Calculated properties

| compound | space group | system | theory | direction-averaged surface stress (tensile positive) [N/m] |
|---|---|---|---|---|
| Ta2V2C3 | C2/m | (100) surface, ending in half a plane of C over Ta | r2SCAN meta-GGA | 1.8 |